According to PBEsol+U+V, Ni2PtO4 (Cmmm) (element: Ni) has a mean U by linear response of 7.54 eV, a mean V to the ligands by linear response of 0.72 eV and a d share of the valence-band top by PBEsol+U+V of 23 %.
According to PBEsol+U+V, layered LiCrO2 (element: Cr) has a mean U by linear response of 6.19 eV, a mean V to the ligands by linear response of 0.93 eV and a d share of the valence-band top by PBEsol+U+V of 23 %.